ordered Sn₀.₂₅Si₀.₇₅O₂ in Immm, In(Sn), 1 in 4 by r2SCAN meta-GGA → substitution energy E_sub 2.5 eV
carbon (C) in Fmmm, nanosheet, 4 layers by GGA-PBE (remark: doubtful: it includes the strain energy of another functional's geometry) → cleavage energy E_cl -0.1 J/m2